Simulation summary

- Co$_{2}$NiCu [P3m1], neutral cobalt vacancy (next to 9 Co and 3 Ni), 36-atom host supercell, chemical potentials taken from the elemental phases: PBEsol formation energy 1.99 eV
- TiVSn2S8 [C2/m], neutral V interstitial, 24-atom cell, from the pure elements: HSE06 (remark: doubtful: it includes the strain energy of another functional's geometry) formation energy -4.09 eV
- GeSi3C3Sn [Pm], neutral Ge vacancy, 32-atom cell, from the pure elements: SevenNet-l3i5 (machine-learned potential) formation energy 1.19 eV
- Mg$_{7}$Au$_{2}$In [I4/mmm], neutral indium vacancy, 50-atom host supercell, chemical potentials taken from the elemental phases: r2SCAN formation energy 1.66 eV